Relaxed structures from a DFT study of interstitial O near the interface of SiO2 on Si(001) (model 2)

They can include metastable forms and reference structures, such as a clean host or a free molecule. Learned potentials proposed many of the starting structures, and made any amorphous part.

A periodic cell (H6O85Si167), relaxed in r2SCAN:
258
Lattice="12.1738 0 0 0 12.1738 0 0.0833 -0.0539 29.9199" pbc="T T T"
H 12.114 8.175 0.053
Si 9.061 6.962 0.222
Si 7.021 10.752 0.545
Si 4.091 5.251 0.662
O 7.841 7.941 0.673
Si 0.93 0.41 0.81
O 8.594 5.583 0.931
H 3.525 1.236 1.108
Si 10.049 3.011 1.086
O 3.842 6.801 1.054
Si 11.158 7.762 1.096
O 2.038 11.427 1.145
Si 4.91 1.766 1.214
Si 0.009 4.106 1.222
Si 10.903 11.649 1.254
Si 7.304 8.851 1.948
O 2.975 9.105 1.886
Si 6.139 0.06 2.213
Si 8.723 4.594 2.231
Si 1.123 2.34 2.289
Si 4.726 3.764 2.364
Si 3.527 7.654 2.412
Si 9.91 1.155 2.477
Si 12.043 6.074 2.467
Si 10.986 9.664 2.465
Si 2.504 10.57 2.457
Si 6.726 4.281 3.532
Si 5.574 8.006 3.504
Si 7.92 0.671 3.635
Si 9.023 9.198 3.622
Si 4.343 11.505 3.614
Si 2.945 3.012 3.673
Si 1.784 6.684 3.705
Si 10.259 5.466 3.821
Si 0.625 10.233 3.828
Si 11.636 1.821 3.869
Si 6.116 6.134 4.894
Si 3.665 1.174 4.971
Si 7.296 2.487 4.989
Si 2.38 4.845 5.047
Si 9.625 7.358 5.044
Si 4.926 9.721 5.013
Si 8.48 11.004 5.017
Si 0.035 12.118 5.127
Si 10.96 3.664 5.155
Si 1.207 8.439 5.166
Si 5.473 1.841 6.347
Si 4.277 5.489 6.305
Si 1.881 0.578 6.413
Si 9.099 3.047 6.424
Si 7.841 6.714 6.403
Si 11.487 7.899 6.431
Si 3.087 9.106 6.397
Si 6.69 10.369 6.402
Si 10.322 11.554 6.402
Si 0.605 4.283 6.483
Si 6.08 0.022 7.735
Si 4.87 3.671 7.714
Si 3.659 7.283 7.737
Si 9.724 1.208 7.761
Si 1.238 2.413 7.768
Si 8.487 4.886 7.765
Si 12.128 6.101 7.816
Si 7.262 8.541 7.765
Si 10.923 9.742 7.777
Si 2.47 10.935 7.766
Si 7.903 0.6 9.107
Si 11.572 1.796 9.115
Si 3.055 3.056 9.113
Si 6.674 4.262 9.125
Si 1.817 6.729 9.121
Si 5.438 7.933 9.122
Si 9.092 9.134 9.118
Si 0.609 10.35 9.105
Si 4.274 11.587 9.117
Si 10.305 5.477 9.155
Si 3.659 1.223 10.488
Si 7.275 2.402 10.469
Si 10.931 3.615 10.463
Si 2.425 4.889 10.459
Si 6.067 6.117 10.463
Si 9.709 7.337 10.488
Si 1.21 8.557 10.5
Si 4.845 9.77 10.486
Si 8.51 10.961 10.481
Si 12.188 12.151 10.501
Si 9.107 2.973 11.813
Si 0.585 4.266 11.793
Si 4.254 5.495 11.822
Si 7.872 6.762 11.827
Si 11.531 7.968 11.848
Si 6.672 10.392 11.826
Si 1.851 0.59 11.867
Si 5.468 1.812 11.874
Si 3.022 9.201 11.871
Si 10.354 11.518 11.852
Si 8.444 4.852 13.049
Si 1.238 2.456 13.145
Si 12.104 6.098 13.12
Si 3.662 7.345 13.146
Si 9.72 1.14 13.203
Si 4.874 3.67 13.193
Si 7.32 8.632 13.203
Si 10.969 9.753 13.32
Si 2.425 10.977 13.344
Si 6.026 12.143 13.262
Si 10.201 5.489 14.395
Si 1.779 6.742 14.394
Si 11.596 1.809 14.462
Si 3.052 3.052 14.53
Si 6.722 4.281 14.526
Si 5.495 7.985 14.506
Si 7.88 0.525 14.579
Si 9.103 9.212 14.681
Si 0.592 10.401 14.76
Si 4.262 11.522 14.754
Si 10.877 3.659 15.669
Si 2.504 4.986 15.741
Si 7.413 2.443 15.823
Si 6.333 6.226 15.799
Si 9.362 7.166 15.828
Si 1.165 8.406 15.944
Si 3.663 1.292 15.987
Si 12.156 0.177 16.073
Si 4.851 9.591 16.127
Si 8.483 11.018 16.168
O 7.843 6.695 16.421
Si 0.459 4.574 16.858
Si 4.21 6.057 17.022
Si 11.451 7.407 17.043
Si 5.594 1.998 17.175
Si 9.353 2.64 17.163
Si 10.094 0.301 17.296
Si 3.199 8.24 17.304
Si 1.869 0.755 17.434
O 12.052 5.959 17.488
Si 6.74 9.996 17.554
O 5.445 3.406 17.984
O 0.538 3.557 18.115
H 2.263 11.669 18.116
O 5.979 0.888 18.291
O 11.345 8.203 18.447
O 9.14 3.448 18.601
Si 4.351 4.397 18.649
Si 1.653 2.661 18.853
O 3.036 3.495 18.931
O 2.998 8.501 18.92
Si 6.004 11.64 19.047
Si 7.31 8.398 19.323
O 9.896 10.174 19.271
O 8.86 7.836 19.364
O 6.286 7.124 19.46
Si 10.263 8.638 19.54
Si 10.476 11.67 19.47
O 4.516 11.383 19.657
O 12.059 11.723 19.888
O 4.935 4.911 20.066
Si 9.075 3.201 20.205
O 7.055 11.753 20.282
O 1.074 2.588 20.355
O 8.029 2.003 20.479
Si 2.975 8.279 20.529
Si 5.448 6.337 20.624
H 7.114 9.196 20.556
O 10.573 2.788 20.68
O 9.65 0.031 20.761
O 2.305 -0.031 20.904
O 4.134 7.227 20.996
O 1.49 7.832 20.994
O 11.005 8.521 20.958
Si 3.656 11.237 21.017
Si 8.127 0.499 21.057
O 8.494 4.454 21.07
O 3.286 9.687 21.242
Si 0.723 12.001 21.264
Si 12.01 2.564 21.389
Si 12.22 7.78 21.731
O 11.774 6.224 21.78
O 6.434 5.949 21.862
O 12.208 1.085 22.033
O 0.639 10.736 22.235
Si 7.451 4.751 22.298
O 4.579 11.692 22.255
H 7.88 0.43 22.499
O 12.157 3.688 22.52
O 6.66 3.384 22.708
Si 12.003 5.209 23.007
O 0.071 8.472 23.214
O 8.261 5.207 23.631
Si 12.214 10.061 23.561
O 5.001 1.571 23.748
O 1.182 5.709 23.712
Si 4.611 0.008 23.788
O 10.723 10.659 23.79
Si 6.167 2.631 24.063
O 10.823 5.372 24.084
O 3.143 11.912 24.422
O 9.608 3.171 24.727
Si 9.45 4.788 24.655
O 5.712 11.404 24.665
O 7.383 1.843 24.804
O 0.989 10.406 24.837
O 8.213 10.65 24.774
O 5.607 6.366 24.93
O 5.552 3.75 25.045
O 3.264 5.167 25.013
O 6.34 8.881 24.965
Si 9.746 11.072 25.014
O 9.717 0.521 25.194
Si 1.683 5.367 25.195
Si 8.887 1.899 25.42
Si 6.74 10.393 25.366
Si 4.781 5.086 25.476
Si 2.389 10.942 25.47
O 0.996 3.953 25.631
Si 6.054 7.594 25.881
O 3.34 9.692 25.864
O 9.216 5.424 26.124
O 1.311 6.603 26.182
O 10.305 10.167 26.231
O 2.913 2.406 26.612
O 7.38 7.216 26.723
O 0.449 1.53 26.816
Si 1.38 2.881 26.791
O 4.866 7.895 26.935
O 2.125 11.708 26.864
O 8.804 2.207 27.003
O 6.692 10.531 26.998
O 4.772 5.153 27.092
H 3.632 2.663 27.199
Si 8.283 6.011 27.303
Si 3.739 8.988 27.277
O 12.018 8.483 27.482
Si 1.099 7.418 27.57
Si 11.124 9.853 27.576
Si 0.899 0.203 27.667
O 7.325 4.796 27.806
O 2.426 8.293 27.915
O 11.998 11.188 27.866
O 5.427 2.915 28.08
O 1.119 3.665 28.165
Si 5.78 4.504 28.159
O 5.496 0.288 28.263
O 4.419 10.048 28.311
Si 5.832 10.863 28.362
O 9.285 0.137 28.489
Si 8.884 1.707 28.522
O 9.154 6.607 28.535
O 0.917 6.268 28.715
O 9.999 9.767 28.767
Si 5.863 1.668 29.035
O 1.28 0.724 29.157
O 7.459 1.812 29.271
Si 1.298 4.781 29.298
O 9.876 2.639 29.395
O 5.475 5.134 29.606
Si 9.389 11.082 29.581
O 2.872 4.716 29.742

A periodic cell (H6O85Si167), relaxed in r2SCAN:
258
Lattice="12.1738 0 0 0 12.1738 0 0.0833 -0.0539 29.9199" pbc="T T T"
H 12.125 8.179 0.054
Si 9.068 6.948 0.199
Si 7.033 10.748 0.541
Si 4.106 5.245 0.662
O 7.853 7.936 0.651
Si 0.933 0.412 0.82
O 8.6 5.577 0.924
H 3.527 1.23 1.111
Si 10.06 3.009 1.09
O 3.857 6.796 1.051
Si 11.163 7.755 1.086
O 2.042 11.423 1.139
Si 4.912 1.758 1.214
Si 0.023 4.096 1.218
Si 10.909 11.646 1.26
Si 7.317 8.84 1.933
O 2.981 9.099 1.88
Si 6.146 0.053 2.211
Si 8.73 4.592 2.227
Si 1.13 2.335 2.301
Si 4.734 3.757 2.365
Si 3.536 7.648 2.408
Si 9.917 1.152 2.482
Si 12.051 6.068 2.459
Si 10.991 9.654 2.461
Si 2.51 10.563 2.45
Si 6.735 4.272 3.53
Si 5.585 7.999 3.497
Si 7.925 0.662 3.635
Si 9.029 9.187 3.616
Si 4.349 11.496 3.611
Si 2.955 3.005 3.678
Si 1.792 6.675 3.7
Si 10.269 5.458 3.817
Si 0.632 10.223 3.825
Si 11.642 1.813 3.876
Si 6.124 6.126 4.89
Si 3.673 1.163 4.974
Si 7.302 2.478 4.989
Si 2.386 4.838 5.048
Si 9.634 7.349 5.04
Si 4.934 9.711 5.009
Si 8.487 10.992 5.013
Si 0.043 12.106 5.128
Si 10.964 3.656 5.158
Si 1.217 8.429 5.163
Si 5.48 1.83 6.349
Si 4.285 5.482 6.302
Si 1.889 0.563 6.418
Si 9.103 3.035 6.427
Si 7.851 6.702 6.399
Si 11.495 7.887 6.429
Si 3.097 9.093 6.397
Si 6.699 10.357 6.398
Si 10.329 11.541 6.402
Si 0.61 4.27 6.483
Si 6.091 0.008 7.734
Si 4.873 3.664 7.711
Si 3.672 7.271 7.741
Si 9.73 1.195 7.763
Si 1.242 2.399 7.771
Si 8.49 4.875 7.766
Si 12.135 6.089 7.815
Si 7.273 8.528 7.762
Si 10.93 9.728 7.777
Si 2.478 10.917 7.771
Si 7.912 0.58 9.111
Si 11.575 1.78 9.123
Si 3.059 3.049 9.111
Si 6.675 4.252 9.126
Si 1.824 6.718 9.118
Si 5.458 7.914 9.126
Si 9.101 9.117 9.119
Si 0.613 10.334 9.109
Si 4.289 11.567 9.116
Si 10.312 5.461 9.153
Si 3.666 1.21 10.472
Si 7.277 2.389 10.461
Si 10.937 3.604 10.47
Si 2.427 4.882 10.461
Si 6.08 6.101 10.48
Si 9.716 7.315 10.487
Si 1.214 8.538 10.502
Si 4.871 9.751 10.487
Si 8.522 10.939 10.489
Si 12.185 12.131 10.511
Si 1.859 0.588 11.85
Si 9.105 2.953 11.808
Si 0.589 4.268 11.803
Si 4.251 5.493 11.828
Si 7.9 6.724 11.846
Si 6.696 10.357 11.845
Si 5.471 1.791 11.861
Si 11.532 7.942 11.851
Si 3.036 9.191 11.853
Si 10.357 11.486 11.876
Si 1.246 2.451 13.133
Si 8.473 4.813 13.082
Si 12.091 6.087 13.149
Si 9.705 1.125 13.2
Si 4.875 3.652 13.171
Si 3.649 7.35 13.154
Si 7.353 8.586 13.225
Si 10.976 9.706 13.341
Si 2.45 10.975 13.307
Si 6.038 12.127 13.253
Si 11.594 1.791 14.426
Si 1.755 6.778 14.418
Si 3.06 3.055 14.517
Si 6.713 4.244 14.515
Si 10.234 5.41 14.461
Si 5.5 7.955 14.497
Si 7.873 0.5 14.594
Si 9.136 9.12 14.737
Si 0.637 10.394 14.72
Si 4.271 11.515 14.733
Si 2.488 5.004 15.708
Si 7.397 2.426 15.843
Si 10.947 3.577 15.754
Si 6.269 6.168 15.796
Si 9.298 7.033 15.901
Si 12.16 0.151 15.986
Si 3.667 1.287 15.961
Si 1.257 8.486 15.997
Si 4.882 9.588 16.094
Si 8.502 10.965 16.156
O 7.766 6.601 16.443
O 12.064 8.223 16.894
Si 0.562 4.446 16.958
Si 4.18 6.049 17.031
Si 10.119 0.251 17.224
Si 5.565 2.004 17.196
Si 9.349 2.57 17.179
Si 1.8 0.878 17.335
Si 3.267 8.27 17.306
Si 11.073 7.058 17.463
Si 6.728 10.002 17.534
O 12.008 5.747 17.666
O 5.321 3.384 18.026
H 2.166 11.907 18.207
O 6.02 0.921 18.313
Si 1.459 2.957 18.492
O 9.141 3.327 18.645
Si 4.25 4.408 18.68
O 3.05 8.562 18.915
O 10.317 9.992 18.933
O 2.892 3.575 18.995
O 10.543 7.376 18.952
Si 5.998 11.644 19.008
Si 10.608 11.546 19.317
O 6.271 7.095 19.528
Si 6.963 8.586 19.514
O 4.511 11.412 19.616
O 0.499 2.885 19.796
Si 10.059 8.652 19.793
O 12.141 11.741 19.849
O 4.843 4.92 20.094
O 8.483 8.507 20.11
Si 8.925 3.139 20.244
O 7.056 11.635 20.242
O 7.987 1.857 20.504
Si 2.961 8.348 20.521
H 6.16 9.323 20.512
O 9.658 11.971 20.568
Si 5.367 6.335 20.665
O 2.365 0.064 20.857
O 1.444 7.95 20.932
Si 8.185 0.33 20.994
O 10.338 2.836 20.959
O 8.234 4.421 20.962
O 4.067 7.256 21.015
Si 3.68 11.291 20.993
O 11.003 8.78 21.09
Si 11.922 2.744 21.208
O 3.267 9.754 21.241
Si 0.786 12.125 21.203
O 0.192 1.319 21.825
O 11.718 6.424 21.821
Si 12.224 7.954 21.764
O 6.302 5.942 21.936
O 4.606 11.726 22.237
O 0.138 3.888 22.26
Si 7.342 4.739 22.293
O 0.668 10.976 22.306
H 8.043 0.203 22.446
O 6.593 3.367 22.74
Si 12.017 5.311 22.941
O 0.197 8.635 23.237
O 8.255 5.188 23.56
Si 0.074 10.217 23.586
O 1.161 5.795 23.718
Si 4.617 0.006 23.783
O 4.961 1.575 23.789
O 10.725 10.734 23.794
O 10.819 5.297 24.008
Si 6.128 2.627 24.104
O 3.156 11.902 24.42
Si 9.432 4.774 24.601
O 5.726 11.401 24.646
O 9.568 3.161 24.721
O 7.348 1.833 24.831
O 8.22 10.632 24.776
O 0.965 10.533 24.907
O 3.251 5.196 24.998
O 5.61 6.357 24.953
O 6.328 8.879 24.955
Si 9.741 11.086 25.029
O 5.53 3.751 25.088
O 9.685 0.528 25.236
Si 1.669 5.397 25.184
Si 8.853 1.904 25.439
Si 6.742 10.387 25.358
Si 4.757 5.093 25.494
Si 2.402 10.987 25.51
O 0.981 3.974 25.598
Si 6.053 7.601 25.883
O 3.314 9.706 25.892
O 9.198 5.446 26.059
O 1.311 6.611 26.201
O 10.319 10.171 26.228
O 2.926 2.47 26.547
O 7.386 7.242 26.723
O 0.465 1.55 26.811
Si 1.386 2.909 26.759
O 4.864 7.906 26.935
O 2.183 11.768 26.906
O 8.784 2.23 27.019
O 6.689 10.528 26.99
O 4.734 5.159 27.111
H 3.629 2.635 27.185
Si 8.283 6.015 27.267
Si 3.739 8.995 27.294
O 12.033 8.496 27.492
Si 1.107 7.424 27.59
Si 11.145 9.869 27.572
Si 0.916 0.233 27.675
O 7.309 4.807 27.759
O 12.027 11.203 27.849
O 2.437 8.292 27.942
O 5.434 2.914 28.076
O 1.141 3.689 28.138
Si 5.773 4.506 28.148
O 5.513 0.291 28.26
O 4.427 10.052 28.323
Si 5.843 10.864 28.361
O 9.289 0.148 28.491
Si 8.883 1.717 28.532
O 9.161 6.581 28.512
O 0.922 6.274 28.733
O 10.021 9.784 28.763
Si 5.869 1.672 29.038
O 1.269 0.754 29.172
O 7.463 1.819 29.292
Si 1.311 4.781 29.295
O 9.883 2.644 29.399
O 5.492 5.124 29.607
Si 9.4 11.091 29.581
O 2.883 4.711 29.746

A periodic cell (H6O85Si167), relaxed in r2SCAN:
258
Lattice="12.1738 0 0 0 12.1738 0 0.0833 -0.0539 29.9199" pbc="T T T"
H 12.118 8.177 0.042
Si 9.065 6.963 0.21
Si 7.023 10.754 0.533
Si 4.093 5.253 0.65
O 7.844 7.944 0.66
Si 0.932 0.412 0.798
O 8.597 5.585 0.919
O 3.843 6.803 1.042
H 3.527 1.238 1.095
Si 10.051 3.014 1.074
Si 11.161 7.764 1.084
O 2.041 11.429 1.133
Si 4.912 1.767 1.202
Si 0.011 4.107 1.21
Si 10.905 11.65 1.243
Si 7.307 8.853 1.936
O 2.977 9.107 1.874
Si 6.142 0.062 2.202
Si 8.725 4.596 2.219
Si 1.125 2.342 2.278
Si 4.729 3.766 2.352
Si 3.529 7.656 2.4
Si 2.507 10.572 2.445
Si 9.913 1.157 2.465
Si 12.046 6.076 2.456
Si 10.988 9.666 2.454
Si 6.728 4.283 3.519
Si 5.577 8.008 3.492
Si 7.923 0.673 3.623
Si 9.025 9.2 3.61
Si 4.346 11.507 3.602
Si 2.947 3.014 3.661
Si 1.786 6.686 3.693
Si 10.262 5.468 3.809
Si 0.627 10.235 3.817
Si 11.639 1.823 3.857
Si 6.119 6.136 4.882
Si 3.668 1.176 4.959
Si 7.298 2.49 4.977
Si 2.383 4.847 5.036
Si 9.627 7.36 5.032
Si 4.928 9.723 5.001
Si 8.483 11.006 5.005
Si 10.963 3.666 5.143
Si 0.038 12.12 5.115
Si 1.21 8.441 5.154
Si 5.475 1.843 6.335
Si 4.28 5.492 6.293
Si 1.884 0.58 6.401
Si 9.101 3.049 6.412
Si 7.843 6.716 6.391
Si 11.489 7.901 6.42
Si 3.09 9.109 6.386
Si 6.693 10.371 6.389
Si 10.324 11.556 6.39
Si 0.607 4.285 6.471
Si 6.082 0.024 7.723
Si 9.727 1.21 7.749
Si 4.872 3.674 7.702
Si 3.661 7.286 7.726
Si 1.241 2.415 7.757
Si 8.489 4.888 7.753
Si 12.131 6.103 7.805
Si 7.264 8.543 7.753
Si 10.926 9.744 7.765
Si 2.472 10.937 7.754
Si 7.906 0.602 9.095
Si 11.574 1.798 9.103
Si 3.057 3.058 9.102
Si 6.676 4.265 9.114
Si 10.307 5.48 9.143
Si 1.819 6.731 9.109
Si 5.44 7.936 9.11
Si 9.095 9.136 9.106
Si 0.612 10.352 9.093
Si 4.277 11.589 9.105
Si 2.427 4.891 10.447
Si 3.661 1.226 10.476
Si 7.277 2.404 10.457
Si 10.934 3.617 10.452
Si 6.069 6.119 10.451
Si 9.711 7.339 10.476
Si 1.213 8.559 10.488
Si 4.848 9.773 10.474
Si 8.513 10.963 10.469
Si 12.191 12.153 10.49
Si 9.11 2.975 11.801
Si 0.587 4.268 11.782
Si 4.256 5.497 11.81
Si 7.874 6.764 11.815
Si 11.534 7.969 11.836
Si 6.674 10.394 11.814
Si 10.357 11.52 11.84
Si 1.854 0.592 11.855
Si 5.471 1.814 11.862
Si 3.025 9.204 11.859
Si 8.446 4.854 13.037
Si 1.24 2.458 13.133
Si 12.106 6.1 13.108
Si 3.664 7.347 13.134
Si 9.723 1.142 13.191
Si 4.876 3.672 13.181
Si 7.323 8.634 13.191
Si 6.028 12.145 13.25
Si 10.972 9.755 13.308
Si 2.427 10.979 13.332
Si 10.204 5.491 14.383
Si 1.782 6.743 14.382
Si 11.598 1.81 14.45
Si 3.054 3.054 14.518
Si 6.725 4.283 14.514
Si 5.497 7.987 14.494
Si 7.882 0.527 14.567
Si 9.106 9.214 14.67
Si 0.595 10.403 14.748
Si 4.264 11.524 14.742
Si 10.88 3.66 15.656
Si 2.507 4.987 15.728
Si 7.415 2.445 15.811
Si 6.336 6.228 15.787
Si 9.364 7.168 15.817
Si 1.167 8.407 15.933
Si 3.666 1.294 15.976
Si 12.158 0.179 16.061
Si 4.853 9.593 16.115
Si 8.485 11.02 16.156
O 7.845 6.697 16.409
Si 0.461 4.574 16.845
Si 4.212 6.058 17.01
Si 11.453 7.407 17.032
Si 5.596 2 17.163
Si 9.355 2.642 17.151
Si 10.096 0.303 17.284
Si 3.202 8.242 17.292
Si 1.872 0.756 17.422
O 12.055 5.959 17.476
Si 6.742 9.997 17.542
O 5.447 3.408 17.973
O 0.54 3.557 18.102
H 2.265 11.669 18.104
O 5.983 0.889 18.278
O 11.347 8.199 18.438
O 9.142 3.45 18.589
Si 4.353 4.399 18.637
Si 1.655 2.662 18.842
O 3.038 3.497 18.919
O 3 8.502 18.908
Si 6.006 11.642 19.035
Si 7.312 8.399 19.311
O 9.901 10.175 19.256
O 6.288 7.125 19.448
O 8.862 7.839 19.354
Si 10.265 8.639 19.53
Si 10.479 11.671 19.457
O 4.518 11.387 19.645
O 12.062 11.726 19.876
O 4.936 4.913 20.054
Si 9.078 3.202 20.193
O 1.076 2.59 20.343
O 7.056 11.754 20.27
O 8.032 2.004 20.467
Si 2.978 8.28 20.518
H 7.113 9.197 20.544
Si 5.45 6.338 20.613
O 9.652 0.03 20.749
O 10.576 2.789 20.667
O 2.307 -0.028 20.893
O 11.007 8.524 20.948
Si 8.13 0.499 21.045
O 4.137 7.229 20.985
O 1.492 7.834 20.983
Si 3.659 11.239 21.006
O 8.496 4.455 21.058
O 3.288 9.689 21.229
Si 0.726 12.003 21.253
Si 12.012 2.566 21.377
Si 12.222 7.782 21.72
O 6.436 5.951 21.85
O 11.776 6.226 21.768
O 12.21 1.087 22.021
O 0.641 10.737 22.223
O 4.582 11.692 22.244
Si 7.454 4.752 22.286
H 7.883 0.43 22.487
O 12.158 3.689 22.508
O 6.662 3.385 22.696
Si 12.005 5.211 22.995
O 0.074 8.474 23.203
Si 12.216 10.063 23.549
O 8.263 5.209 23.619
O 5.003 1.573 23.735
O 1.185 5.71 23.701
Si 4.614 0.009 23.776
O 10.725 10.661 23.778
Si 6.169 2.633 24.051
O 10.826 5.374 24.073
O 3.145 11.914 24.41
Si 9.452 4.79 24.643
O 9.61 3.173 24.716
O 5.714 11.406 24.654
O 7.386 1.845 24.792
O 0.991 10.408 24.825
O 8.215 10.652 24.762
O 5.61 6.368 24.918
O 5.553 3.752 25.033
O 3.267 5.169 25.002
O 6.342 8.883 24.953
Si 9.748 11.074 25.003
O 9.719 0.523 25.182
Si 1.685 5.368 25.183
Si 8.889 1.901 25.408
Si 6.742 10.395 25.355
Si 4.784 5.088 25.464
Si 2.391 10.944 25.457
O 0.998 3.954 25.62
Si 6.057 7.596 25.869
O 3.341 9.694 25.852
O 9.218 5.426 26.112
O 1.313 6.604 26.17
O 10.307 10.169 26.219
O 2.915 2.407 26.605
O 7.382 7.218 26.712
O 0.45 1.531 26.805
Si 1.381 2.883 26.78
O 4.868 7.897 26.923
O 2.127 11.71 26.852
O 8.806 2.208 26.991
O 6.694 10.533 26.987
O 4.776 5.155 27.08
H 3.635 2.669 27.19
Si 8.285 6.014 27.291
Si 3.741 8.989 27.265
O 12.019 8.484 27.469
Si 1.101 7.419 27.558
Si 11.126 9.854 27.564
Si 0.901 0.204 27.655
O 7.328 4.799 27.796
O 2.428 8.294 27.903
O 12.001 11.189 27.855
O 5.431 2.917 28.068
Si 5.783 4.506 28.147
O 1.118 3.667 28.154
O 5.498 0.29 28.251
O 4.42 10.049 28.299
Si 5.834 10.864 28.35
O 9.288 0.138 28.477
Si 8.886 1.709 28.51
O 9.157 6.61 28.523
O 0.919 6.27 28.703
O 10.001 9.768 28.755
Si 5.865 1.67 29.024
O 1.283 0.725 29.145
O 7.461 1.812 29.261
Si 1.299 4.783 29.286
O 9.879 2.641 29.383
O 5.477 5.135 29.594
Si 9.392 11.084 29.57
O 2.874 4.717 29.73
